CdSnTeO₆ (P312) by DFT (r2SCAN) -> lattice thermal conductivity in its best direction at 300 K by the Boltzmann equation in r2SCAN 9.41 W/(m K), rise in the lattice thermal conductivity in r2SCAN at 300 K with one isotope of each element 2.08 %
CaSiO3 (C2/c) by DFT (r2SCAN) -> lattice thermal conductivity in its best direction at 300 K by the Boltzmann equation in r2SCAN 5.67 W/(m K)
NaGeSbO₅ (C2/c) by r2SCAN+rVV10 -> lattice thermal conductivity in its best direction at 300 K by the Boltzmann equation in r2SCAN 4.56 W/(m K)
Ca₄OF₆ (P4₂/nmc) by DFT (r2SCAN) -> lattice thermal conductivity in its best direction at 300 K by the Boltzmann equation in r2SCAN 5.83 W/(m K)